Computed values

Compound  Symmetry  System  Functional  Remark  Result
one silver atom adsorbed on the bare (0001) face of β-phase Si3N4  -  -  rev-vdW-DF2  the same calculation in r2SCAN+rVV10 missed its lab check on metal adatoms; it lies within the top layers, so is no ordinary adatom; the surface is metastable, as it has a lower form  energy change on adsorbing an isolated atom on the surface (negative if bound) -2.062 eV
polar orthorhombic (Pca21) Hf0.5Zr0.5O2 with Na on 6.25% of the cation sites and compensating vacancies on 4.69% of the O sites  -  stress-free, one quasi-random Hf15Zr15Na2O61 cell  r2SCAN+rVV10  not checked against measurements  mean electronic dielectric constant 4.70
Si vacancy near the Si3N4/Si(001) interface  -  Si side of interface 1, 1.2 Å in, 2×N + 2×Si bonding  TASK  one site in one model; the defect moves or rebonds away from this site; includes a wider rearrangement of the stack; its rebonding leaves an atom further out short of a bond; the same calculation in HSE06 missed its lab check  Et − Ev (0/-1), Si 0.69 eV
CH3OH* → CH3O* + H* on Mo(321) precovered with 10.8 F/nm²  -  in-plane cell area 1.11 nm²  harmonic transition-state theory on RPBE//rev-vdW-DF2  any barrier to entering the layer is left out  log10 of the probability of reaction per impinging gas molecule at 300 °C, provided the layer does not block it -10.9
surface reaction Rh(CH2CHCH2)(CO)2_ads → Rh(CO)2_ads + CH2CHCH2_ads on Rh(211) with a H precoverage of 11.2 × 10¹⁴ atoms/cm²  -  in-plane cell area 1.07 nm²  rev-vdW-DF2  -  stretched Rh-C bond length in the TS geometry (bond breaking) 2.33 Å; magnitude of the TS imaginary frequency with the slab atoms held fixed 111 cm-1; net QTAIM charge on the adsorbate in the transition state -0.13 e; ZPVE correction to the forward barrier height 0.00 eV
transition state of the gas-phase abstraction Ru(acac)3 + H → Ru(CH3C(O)CHC(CH2)O)(acac)2 + H2  -  triplet path; acac: acetylacetonate  ωB97X-D3(BJ)  -  magnitude of the imaginary wavenumber 1492 cm-1; Hirshfeld fragment charge (first reactant) 0.01 e; integrated spin density on the atoms of reactant 1 1.54
elemental ruthenium  No. 194  arsenic atoms randomly occupying ruthenium lattice sites, concentration of 3.1 per 100 host sites  GGA-PBEsol  -  g(EF), electronic density of states per atom at the Fermi level 0.79 states/(eV atom)
gaseous Ta(NEt2)2  -  name: bis(diethylamido)tantalum  binary-encounter-Bethe (BEB) theory on G0W0 levels//ωB97X-D3(BJ)  not checked against measurements  electron-impact total ionization cross section (TICS) at 50 eV 35.8 Å²; electron-impact total ionization cross section (TICS) at 70 eV 36.9 Å²; electron-impact total ionization cross section (TICS) at 100 eV 35.3 Å²; electron-impact total ionization cross section (TICS) at 200 eV 27.4 Å²; electron-impact total ionization cross section (TICS) at 500 eV 15.8 Å²; electron-impact total ionization cross section (TICS) at 1000 eV 9.52 Å²